First-principles data

We ran DFT-r2SCAN on a neutral In vacancy in Cu1 In1 Pt2 (space group I4/mmm, no. 139) (supercell of 32 atoms) and found that its mean outward shift of the defect site's first shell of neighbours is -0.084 Å and its largest shift of a host atom is 0.110 Å. We ran DFT-PBEsol on a neutral Hg vacancy (site 1 of 2) in CdHg4ZnS6 (space group Cm) (36-atom cell) and found that its mean outward shift of the defect site's first shell of neighbours is -0.213 Å and its largest shift of a host atom is 0.281 Å. We ran DFT-r2SCAN on a neutral Au vacancy in Au2 Ni1 Zn1 (space group P4/mmm, no. 123) (supercell of 32 atoms) and found that its mean outward shift of the defect site's first shell of neighbours is -0.078 Å and its largest shift of a host atom is 0.192 Å. We ran DFT-r2SCAN on a neutral Cd vacancy in Cd1 In2 Se4 (space group I-42m, no. 121) (supercell of 28 atoms) (remark: doubtful: the cell, or its vacuum, may be too small for this result) and found that its mean outward shift of the defect site's first shell of neighbours is 0.225 Å and its largest shift of a host atom is 0.672 Å. When a neutral Ta vacancy (4-fold site) in C2 Si1 Ta4 (space group Cmcm, no. 63) (supercell of 42 atoms) is calculated with DFT-r2SCAN, the mean outward shift of the defect site's first shell of neighbours is 0.063 Å and the largest shift of a host atom is 0.086 Å. When a neutral S-on-Ni antisite in gersdorffite-P213 (NiAsS) (supercell of 24 atoms) is calculated with DFT-r2SCAN, the mean outward shift of the defect site's first shell of neighbours is 0.185 Å and the largest shift of a host atom is 0.201 Å. We ran DFT-r2SCAN on a neutral Ru-on-Nb antisite in Al3 Nb2 Ru6 Ti1 (space group I4/mmm, no. 139) (supercell of 24 atoms) and found that its mean outward shift of the defect site's first shell of neighbours is -0.027 Å and its largest shift of a host atom is 0.029 Å. We ran DFT-r2SCAN on a neutral Sb vacancy (site 4 of 4) in As1 Ga2 Sb1 (space group P1, no. 1) (supercell of 48 atoms) and found that its mean outward shift of the defect site's first shell of neighbours is -0.391 Å and its largest shift of a host atom is 0.641 Å. When a neutral Hg vacancy in HgZn2S2Te (space group P3m1) (24-atom cell) is calculated with DFT-r2SCAN, the mean outward shift of the defect site's first shell of neighbours is -0.182 Å and the largest shift of a host atom is 0.233 Å. When a neutral Au-on-Ni antisite (site 2 of 3) in Ni3Au3InSn5 (space group P3m1) (36-atom cell) is calculated with DFT-r2SCAN, the mean outward shift of the defect site's first shell of neighbours is 0.136 Å and the largest shift of a host atom is 0.154 Å. We ran DFT-r2SCAN on a neutral Ni vacancy in In1 Mg2 Ni3 (space group P6$_3$/mmc, no. 194) (supercell of 36 atoms) and found that its mean outward shift of the defect site's first shell of neighbours is 0.026 Å and its largest shift of a host atom is 0.240 Å. When a neutral As vacancy (site 1 of 3) in As3 In4 N1 (space group P2$_1$, no. 4) (supercell of 32 atoms) is calculated with DFT-PBEsol, the mean outward shift of the defect site's first shell of neighbours is -0.417 Å and the largest shift of a host atom is 0.873 Å. When a neutral Mg vacancy in Mg1 Ni4 Sc1 (space group F-43m, no. 216) (supercell of 24 atoms) is calculated with DFT-r2SCAN, the mean outward shift of the defect site's first shell of neighbours is -0.022 Å and the largest shift of a host atom is 0.246 Å. When a neutral Sr-on-Li antisite in Li2BaSrSb2 (space group P-3m1) (24-atom cell) is calculated with DFT-r2SCAN, the mean outward shift of the defect site's first shell of neighbours is 0.152 Å and the largest shift of a host atom is 0.531 Å. When a neutral Hf vacancy in Ge3 Hf3 Ta2 (space group P6$_3$/mcm, no. 193) (supercell of 32 atoms) is calculated with DFT-r2SCAN, the mean outward shift of the defect site's first shell of neighbours is -0.029 Å and the largest shift of a host atom is 0.139 Å. When a neutral Mn vacancy (next to 6 Co and 6 Ni) in Co4 Mn3 Ni5 (space group Amm2, no. 38) (supercell of 24 atoms) is calculated with DFT-PBEsol, the mean outward shift of the defect site's first shell of neighbours is -0.038 Å and the largest shift of a host atom is 0.076 Å. When a neutral In vacancy (site 1 of 5) in Ga1 In12 Sn3 (space group P4/mmm, no. 123) (supercell of 32 atoms) is calculated with DFT-r2SCAN, the mean outward shift of the defect site's first shell of neighbours is -0.138 Å and the largest shift of a host atom is 0.276 Å. When a neutral Cs vacancy in At2 Cl2 Cs2 Pb1 (space group I4/mmm, no. 139) (supercell of 35 atoms) is calculated with DFT-r2SCAN, the mean outward shift of the defect site's first shell of neighbours is 0.147 Å and the largest shift of a host atom is 0.178 Å. We ran r2SCAN+D3(BJ) on a neutral W vacancy in Nb1 S8 Ta1 W2 (space group P-6m2, no. 187) (supercell of 48 atoms) and found that its mean outward shift of the defect site's first shell of neighbours is 0.055 Å and its largest shift of a host atom is 0.106 Å. When a neutral As vacancy in InAl3As2Sb2 (space group Cmm2) (32-atom cell) is calculated with DFT-r2SCAN, the mean outward shift of the defect site's first shell of neighbours is -0.117 Å and the largest shift of a host atom is 1.011 Å. We ran DFT-HSE06 on a neutral Cl vacancy (4-fold site) in Be1 Cl3 Rb1 (space group C2/m, no. 12) (supercell of 30 atoms) and found that its mean outward shift of the defect site's first shell of neighbours is -0.134 Å and its largest shift of a host atom is 0.198 Å. When a neutral Zn-on-Mg antisite in Co1 Mg2 Zn3 (space group R-3m, no. 166) (supercell of 24 atoms) is calculated with DFT-r2SCAN, the mean outward shift of the defect site's first shell of neighbours is -0.017 Å and the largest shift of a host atom is 0.060 Å. When a neutral S-on-Te antisite in Ga2STe2 (space group Imm2) (35-atom cell) is calculated with DFT-r2SCAN, the mean outward shift of the defect site's first shell of neighbours is -0.166 Å and the largest shift of a host atom is 0.215 Å. We ran DFT-PBEsol on a neutral Sb-on-As antisite in As2 In3 Sb1 (space group P-3m1, no. 164) (supercell of 24 atoms) and found that its mean outward shift of the defect site's first shell of neighbours is 0.112 Å and its largest shift of a host atom is 0.135 Å.